Simulation summary

PBE0@PBE predicts that gallium-site aluminum in In$_{3}$GaTeSe$_{3}$ (P3m1, No. 156) (1 of 4 replaced) has a calculated widest gap in the density of states around E$_{F}$ of 1.180 eV and a calculated occupied-unoccupied gap of 1.180 eV. DFT-PBEsol predicts that In3As2P (Cmc21) has a V/N of 27.2 Å^3/atom.